Computed values

With rev-vdW-DF2, we obtain for IrO(hfac)* -> Ir(hfac)* + O* on the Ir(100) surface (hfac: hexafluoroacetylacetonate) (remark: the barrier may be far too high, as the path may not begin at the reactant's lowest pose) a r(Ir···O) of the scissile bond in the transition structure of 2.27 Å, a modulus of the imaginary harmonic frequency of the transition structure on a rigid slab of 228 cm-1, a net Bader charge of the adsorbate at the transition state of -1.39 e and a ΔE_ZPE‡ for the forward reaction of -0.02 eV.